Simulation summary

compound  case  method  remark  open-circuit longitudinal sound velocity along the c axis [km s⁻¹]
wurtzite-type GaN with dysprosium substituted on 4.17% of the cation sites  zero external stress, random alloy modelled by one Ga₄₆Dy₂N₄₈ SQS  HSE06  not checked against measurements  7.74
wurtzite Al0.75Sc0.25N with Si on 6.25% of the cation sites and compensating vacancies on 2.08% of the cation sites  (0001) film at +3% biaxial strain, one quasi-random Al32Sc12Si3N48 cell  LDA  not checked against measurements  8.37